DFT results

mBEEF run on CoIn4 in Pm-3m finished: energy of formation = 0.05 eV per atom
rVV10 run on InGa3Se3S in Pm, sheet, 1 layer finished: ionization potential = 6.06 eV
PBEsol run on MgCN2, (11-20) film, about 8 Å thick, with Zn for the outermost Mg finished: ionization potential = 5.73 eV
BEEF-vdW run on Ba2VO4 in P21/c, Se at the O position (site 3 of 4), sublattice concentration 1/16 finished: net spin moment of the cell = 4 μB, largest spin moment on one atom = 0.911 μB
DD-r²SCANH run on MoBr3 in Pmmn, neutral Br vacancy (site 3 of 4), 32-atom cell finished: calculated gap between filled and empty levels = 2.296 eV, net spin moment of the cell = 1 μB, largest spin moment on one atom = 2.262 μB
PBEsol+D3(BJ) run on InAsO4 in Cmcm, Pb at the In position, sublattice concentration 1/8 finished: net spin moment of the cell = 0.914 μB, largest spin moment on one atom = 0.232 μB
HSE06 run on CoAu2In2 in P3m1, Li at the Au position (11-fold site), sublattice concentration 1/12 (remark: doubtful) finished: spin polarisation near the Fermi level = -15.14 %, net spin moment of the cell = 11.65 μB
mBEEF run on Rh2PdSn in I4/mmm, (100)-oriented surface, 8.1 Å thick finished: work function = 4.78 eV